Calculated properties

NaAu₃Se₂ [#164] by vdW-DF-cx → elastic Debye temperature 114.9 K
Hf₂N₂S [#164] by r2SCAN meta-GGA → elastic Debye temperature 416.3 K